hybrid DFT (HSE06) run on Ca2RuH6 (Fm-3m) finished: calculated direct gap E_g^dir = 3.92 eV
DFT (r2SCAN) run on Rb₂CaCdF₆ (I4/m, No. 87) finished: ΔH_f = -3.22 eV per atom